First-principles data

* W_Ir in Ir(100) (site depth 1.8 Å): rev-vdW-DF2 (remark: this method missed its lab check on pure metals; the real surface reconstructs, unlike this one) W-for-Ir substitution energy vs. solid tungsten and iridium -1.44 eV, segregation energy relative to the equivalent site 3.8 Å below the surface (negative if this site is favored) -0.49 eV
* Al/Ru-terminated RuAl(110) with one Ru atom in the outermost plane replaced by Pt: rev-vdW-DF2 (remark: this method missed its lab check on pure metals) Pt-for-Ru substitution energy vs. solid platinum and ruthenium -1.69 eV, segregation energy relative to the equivalent site 4.2 Å below the surface (negative if this site is favored) -0.36 eV
* substitutional Ni at a top-layer Si site of the Si-terminated C54-TiSi2(111) surface, lattice parameters a < b < c: r²SCAN+rVV10 on rescaled rev-vdW-DF2 geometries (remark: the same calculation in rev-vdW-DF2 missed its lab check on pure metals; the clean surface is partly reconstructed) substitutional incorporation energy of Ni from its ferromagnetic elemental solid, with the displaced Si placed in solid Si 0.99 eV, segregation energy relative to the equivalent site 4.4 Å below the surface (negative if this site is favored) 0.28 eV
* Ag atom occupying an Nb site in amorphous NbN, unweighted average over sites: PBEsol on r²SCAN geometries (remark: not checked against measurements; a learned potential made the glass) formation energy of the substitutional atom, bulk Ag and Nb references 3.58 eV
* Ga in place of one Ru atom in the top plane of the Ru(0001) surface: r²SCAN+rVV10 on rescaled rev-vdW-DF2 geometries (remark: the same calculation in rev-vdW-DF2 missed its lab check on pure metals) Ga-on-Ru defect formation energy E_f (chemical potentials: gas-phase GaH3 − 3/2 H2 for Ga, elemental solid for Ru) -3.19 eV, segregation energy relative to the equivalent site 4.2 Å below the surface (negative if this site is favored) -1.53 eV
* substitutional In on the Ni site 3.8 Å below the Ni-terminated δ-Ni2Si(100) surface, indium atom shifts off its nominal site on relaxing, crystal axes b < a < c: r²SCAN+rVV10 on rescaled rev-vdW-DF2 geometries (remark: the same calculation in rev-vdW-DF2 missed its lab check on pure metals; the clean slab may be magnetic; a host atom moved far off its site) formation energy of substitutional In on the Ni site relative to InH3(g) − 3/2 H2(g) and ferromagnetic Ni(s) 0.53 eV
* Ni_Co defect 3.0 Å beneath the Co/Si-terminated (100) surface of CoSi: RPBE on rescaled rev-vdW-DF2 geometries (remark: the same calculation in rev-vdW-DF2 missed its lab check on pure metals; the clean slab may be magnetic) substitution energy (Ni taken from ferromagnetic solid Ni, Co returned to ferromagnetic solid Co) 0.03 eV
* W_Al defect 2.5 Å beneath the Al/Sc-terminated (111) surface of Al3Sc: r²SCAN+rVV10 on rescaled rev-vdW-DF2 geometries (remark: the same calculation in rev-vdW-DF2 missed its lab check on pure metals) W-for-Al substitution energy vs. solid tungsten and aluminum 1.49 eV, segregation energy relative to the equivalent site 4.9 Å below the surface (negative if this site is favored) -0.09 eV
* Ga_Mo in Mo(111) (site depth 2.5 Å): RPBE on rescaled rev-vdW-DF2 geometries (remark: the same calculation in rev-vdW-DF2 missed its lab check on pure metals) Ga-on-Mo defect formation energy E_f (chemical potentials: gas-phase GaH3 − 3/2 H2 for Ga, elemental solid for Mo) -0.74 eV, segregation energy relative to the equivalent site 5.2 Å below the surface (negative if this site is favored) 0.05 eV
* (111) face of aluminum with one tungsten atom incorporated substitutionally in its first atomic layer: rev-vdW-DF2 (remark: this method missed its lab check on pure metals) W-for-Al substitution energy vs. solid tungsten and aluminum 0.56 eV, segregation energy relative to the equivalent site 4.7 Å below the surface (negative if this site is favored) 0.91 eV
* C_Al in NiAl(110) (top surface layer, Al/Ni-terminated), C moves off-site on relaxation: r²SCAN+rVV10 on rescaled rev-vdW-DF2 geometries (remark: the same calculation in rev-vdW-DF2 missed its lab check on pure metals) energy cost of replacing one aluminum atom by carbon, relative to gaseous CH4 less 2 H2 and to solid aluminum 4.95 eV
* Ti_Rh in RhSi(011) (structure type MnP, Si termination, depth 0.5 Å), b < a < c setting: rev-vdW-DF2 (remark: this method missed its lab check on pure metals) Ti-for-Rh substitution energy vs. solid titanium and rhodium 0.99 eV, segregation energy relative to the equivalent site 3.3 Å below the surface (negative if this site is favored) 0.19 eV
* one W atom filling a single Si vacancy in the top atomic layer of the Si-terminated (10-12) facet of TaSi2: RPBE on rescaled rev-vdW-DF2 geometries (remark: the same calculation in rev-vdW-DF2 missed its lab check on pure metals) W-for-Si substitution energy vs. solid tungsten and silicon 2.93 eV, segregation energy relative to the equivalent site 4.2 Å below the surface (negative if this site is favored) 0.66 eV
* Sb_Zr defect 1.1 Å beneath the Si-terminated (021) surface of ZrSi2, axes c < a < b, Sb relaxes off the site: r²SCAN+rVV10 on rescaled rev-vdW-DF2 geometries (remark: the same calculation in rev-vdW-DF2 missed its lab check on pure metals) Sb-on-Zr defect formation energy E_f (chemical potentials: gas-phase SbH3 − 3/2 H2 for Sb, elemental solid for Zr) 1.76 eV
* Ru_Ni defect 0.7 Å beneath the Si-terminated (111) surface of NiSi2: r²SCAN+rVV10 on rescaled rev-vdW-DF2 geometries (remark: the same calculation in rev-vdW-DF2 missed its lab check on pure metals) formation energy of substitutional Ru on the Ni site, referenced to solid Ru and ferromagnetic solid Ni -0.15 eV, segregation energy relative to the equivalent site 3.8 Å below the surface (negative if this site is favored) 0.20 eV
* F_Mo defect 2.4 Å beneath the Si-terminated (110) surface of Mo3Si: BEEF-vdW on rescaled rev-vdW-DF2 geometries (remark: the same calculation in rev-vdW-DF2 missed its lab check on pure metals) F-for-Mo substitutional energy with μ(F) = E(HF, gas) − ½E(H2, gas) and μ(Mo) = E(solid Mo) per atom 3.30 eV, segregation energy relative to the equivalent site 4.1 Å below the surface (negative if this site is favored) -0.16 eV
* substitutional S at the Rh site 2.3 Å below the Al/Rh-terminated RhAl(110) surface, S moves off-site on relaxation: r²SCAN+rVV10 on rescaled rev-vdW-DF2 geometries (remark: the same calculation in rev-vdW-DF2 missed its lab check on pure metals) S_Rh defect formation energy with chemical potentials from gas-phase H2S minus H2 for S and the elemental solid for Rh 3.21 eV, segregation energy relative to the equivalent site 4.3 Å below the surface (negative if this site is favored) -0.97 eV
* O in place of one Rh atom in the top plane of the Rh(111) surface, O relaxes off the site: RPBE on rescaled rev-vdW-DF2 geometries (remark: the same calculation in rev-vdW-DF2 missed its lab check on pure metals) O_Rh defect formation energy with chemical potentials from gas-phase H2O minus H2 for O and the elemental solid for Rh 1.83 eV, segregation energy relative to the equivalent site 4.3 Å below the surface (negative if this site is favored) -2.10 eV
* W_Ni defect 0.1 Å beneath the Ni/Si-terminated (010) surface of NiSi, b < a < c setting: RPBE on rescaled rev-vdW-DF2 geometries (remark: the same calculation in rev-vdW-DF2 missed its lab check on pure metals) formation energy of substitutional W on the Ni site, referenced to solid W and ferromagnetic solid Ni 2.05 eV, segregation energy relative to the equivalent site 5.0 Å below the surface (negative if this site is favored) -0.01 eV
* one Zn-for-Al substitution 5.3 Å deep in Al3Ta(110) with Al termination: rev-vdW-DF2 (remark: this method missed its lab check on pure metals) Zn-for-Al substitution energy vs. solid zinc and aluminum 0.41 eV
* substitutional As at the Co site 2.1 Å below the Al/Co-terminated CoAl(110) surface: RPBE on rescaled rev-vdW-DF2 geometries (remark: the same calculation in rev-vdW-DF2 missed its lab check on pure metals; metastable, as a structure with a displaced host atom lies over 1 eV lower) formation energy of substitutional As on the Co site relative to AsH3(g) − 3/2 H2(g) and ferromagnetic Co(s) 1.56 eV, segregation energy relative to the equivalent site 4.1 Å below the surface (negative if this site is favored) -1.00 eV
* Mg on Ti's site in amorphous Ti42Si8N50, mean over sites: RPBE on r²SCAN geometries (remark: not checked against measurements; a learned potential made the glass) formation energy of the substitutional atom, bulk Mg and Ti references 1.10 eV
* substitutional Mo at the Si site 2.1 Å below the Ru/Si-terminated CsCl-type RuSi(110) surface: BEEF-vdW on rescaled rev-vdW-DF2 geometries (remark: the same calculation in rev-vdW-DF2 missed its lab check on pure metals) Mo-for-Si substitution energy vs. solid molybdenum and silicon 1.62 eV, segregation energy relative to the equivalent site 4.2 Å below the surface (negative if this site is favored) -0.57 eV
* Al in place of one Mo atom 1.1 Å below the Si-terminated tetragonal MoSi2(112) surface: rev-vdW-DF2 (remark: this method missed its lab check on pure metals) Al-for-Mo substitution energy vs. solid aluminum and molybdenum 2.47 eV, segregation energy relative to the equivalent site 5.0 Å below the surface (negative if this site is favored) -0.33 eV
* TiAl(110) (γ phase, Al termination) with Mg on one top-plane Al site, (hkl) based on the 4-atom cell: RPBE on rescaled rev-vdW-DF2 geometries (remark: the same calculation in rev-vdW-DF2 missed its lab check on pure metals) Mg-for-Al substitution energy vs. solid magnesium and aluminum 0.21 eV, segregation energy relative to the equivalent site 5.5 Å below the surface (negative if this site is favored) -1.12 eV
* O_Ti defect 1.3 Å beneath the Al-terminated (110) surface of Al3Ti, O moves off-site on relaxation: rev-vdW-DF2 (remark: this method missed its lab check on pure metals; metastable, as the impurity lies lower away from the site) O_Ti defect formation energy with chemical potentials from gas-phase H2O minus H2 for O and the elemental solid for Ti 0.60 eV, segregation energy relative to the equivalent site 4.0 Å below the surface (negative if this site is favored) -0.56 eV
* one Ga atom filling a single Si vacancy in the top atomic layer of the Si-terminated (10-12) facet of NbSi2: RPBE on rescaled rev-vdW-DF2 geometries (remark: the same calculation in rev-vdW-DF2 missed its lab check on pure metals) Ga-on-Si defect formation energy E_f (chemical potentials: gas-phase GaH3 − 3/2 H2 for Ga, elemental solid for Si) -0.82 eV, segregation energy relative to the equivalent site 4.1 Å below the surface (negative if this site is favored) -0.25 eV
* substitutional Sb at the Ir site 2.3 Å below the Al/Ir-terminated IrAl(110) surface: rev-vdW-DF2 (remark: this method missed its lab check on pure metals) Sb-on-Ir defect formation energy E_f (chemical potentials: gas-phase SbH3 − 3/2 H2 for Sb, elemental solid for Ir) 1.90 eV, segregation energy relative to the equivalent site 4.4 Å below the surface (negative if this site is favored) -1.33 eV
* Sb_Co defect 0.7 Å beneath the Si-terminated (111) surface of CoSi2, Sb moves off-site on relaxation: RPBE on rescaled rev-vdW-DF2 geometries (remark: the same calculation in rev-vdW-DF2 missed its lab check on pure metals; the thin clean slab is slightly more stable with its upper planes slid) formation energy of substitutional Sb on the Co site relative to SbH3(g) − 3/2 H2(g) and ferromagnetic Co(s) 0.02 eV
* phosphorus incorporated substitutionally at one lattice site 4.0 Å into ferromagnetic nickel from its (111) surface: rev-vdW-DF2 (remark: this method missed its lab check on pure metals) formation energy of substitutional P on the Ni site relative to PH3(g) − 3/2 H2(g) and ferromagnetic Ni(s) -1.27 eV
* Ge_Pd in Pd(111) (site depth 4.5 Å): RPBE on rescaled rev-vdW-DF2 geometries (remark: the same calculation in rev-vdW-DF2 missed its lab check on pure metals) Ge-for-Pd substitution energy vs. solid germanium and palladium -1.63 eV
* one Ti-for-Al substitution 2.3 Å deep in θ-CuAl2(001) with Al termination: rev-vdW-DF2 (remark: this method missed its lab check on pure metals) Ti-for-Al substitution energy vs. solid titanium and aluminum -0.16 eV, segregation energy relative to the equivalent site 4.7 Å below the surface (negative if this site is favored) 0.14 eV